First-principles data

At the r2SCAN level, Ta4Te2Tl (I4/mmm) shows a mean atomic volume of 25 Å³ per atom.
At the r2SCAN level, Mo6N15Ti10 (P4/mmm) shows a mean atomic volume of 10 Å³ per atom.